Mo₅V₄(110) surface in C2/m, slab thickness = 7.4 Å
functional: r²SCAN
vacuum work function: 4.02 eV

FePtPdNi in I-4m2, (100) surface, 3.8 Å film
functional: PBEsol
vacuum work function: 5.03 eV